1. TiVS4 (P2/m), sheet, 1 layer: DFT (LDA) WF 5.80 eV